First-principles data

| Formula | Space group | Case | experimental value | Functional | Remark | Result |
|---|---|---|---|---|---|---|
| hexagonal LuAuGe | P6$_{3}$mc | - | - | LDA | doubtful | density of states N(E) averaged over approximately E$_{F}$ ± 0.2 eV 0.133 states/eV per atom |
| 4H-SiC | P63mc | (10-10) surface, 5.3 Å film, hydrogen-capped | - | RPBE | - | valence band maximum below the vacuum level 5.06 eV |
| rhombohedral HfZr$_{2}$Se$_{6}$ | R$\bar{3}$ | freestanding sheet, 3 layers | - | r²SCAN+D3(BJ) | - | direction-averaged hole mass m$_{h}$ (harmonic mean) 0.204 m₀ |
| tetragonal Ni$_{2}$B | I4/mcm | (101) surface, 6.5 Å film | - | PBE+rVV10L | - | density of states N(E) averaged over approximately E$_{F}$ ± 0.2 eV 0.677 states/eV per atom |
| KSbO3 | R-3 | (11-20) surface, 5.5 Å film | - | r²SCAN | doubtful: it includes the strain energy of another functional's geometry | surface formation energy 0.71 J m⁻² |
| α-GeTe | R3m | (11-20) surface, 4.2 Å film | bulk GeTe (R3m): optical gap 0.5 eV | r²SCAN | - | computed VBM–CBM gap 0.65 eV |
| monoclinic In$_{4}$Ga$_{3}$AlN$_{8}$ | Cm | neutral v$_{\mathrm{Ga}}$ (site 3 of 3), 32-atom cell | - | HSE06 | - | net μ$_{spin}$ per cell 3 μB; largest local spin magnetic moment μ$_{spin}$ 0.640 μB |
| tetragonal Ga$_{2}$BiSe$_{4}$ | P4/nnc | - | - | r²SCAN | - | lattice parameter a 7.873 Å; cell parameter along the c axis 12.64 Å |
| monoclinic Ge$_{3}$Si$_{6}$C | Cm | - | - | PET-OMat-S (machine-learned potential) | without LO-TO splitting | maximum zone-center phonon frequency (no LO-TO splitting) 614 cm-1 |
| rhombohedral Pb$_{2}$CGe | R3m | (11$\bar{2}$0) surface, 6.1 Å film | - | PBE | doubtful: it includes the strain energy of another functional's geometry | surface formation energy -0.25 J m⁻² |
| orthorhombic Ru$_{3}$Al | Immm | - | - | SevenNet-l3i5 (machine-learned potential) | doubtful: it relaxed to a cell whose proportions differ from the given one's by over 8% | V/N 13.8 Å^3/atom |
| rock-salt TaC | Fm$\bar{3}$m | (001) surface, 13.3 Å film | TaC (phase not stated): mean surface energy 1.29 J/m² (1373 K) | r²SCAN | doubtful: it includes the strain energy of another functional's geometry | surface formation energy 1.51 J m⁻² |